r2SCAN+D3(BJ)-ATM predicts that 4H-GeC (remark: without LO-TO splitting) has a highest zone-center phonon of 791 cm⁻¹.
PBEsol+SOC predicts that AgCeCu2 [P63/mmc, no. 194] has a magnetic moment of 0.11 μB per atom.
rVV10 gives C22H18O2 [P-1, no. 2] (at p = 3 GPa) (remark: doubtful) a hole mass (harmonic mean over directions) of 3.269 m_e.
PBEsol gives K3MoO4 [I-43m, no. 217] a magnetic moment of 0.12 μB per atom.
PBEsol predicts that Co3Rh5 [P4/mmm, no. 123] has a magnetic moment of 0.62 μB per atom.
HSE06 gives VTe [Cmcm, no. 63] (under uniaxial strain of +2.4% in the [100] direction, other dimensions fixed) a largest spin moment on one atom of 2.441 μB.
HSE06 predicts that Fe3Se [Cmcm, no. 63] has a formation energy of -0.06 eV per atom.
HISS predicts that V3Se [I-42m] (+1.5% uniaxial strain along [001]) has a volume of 13.1 Å³ per atom.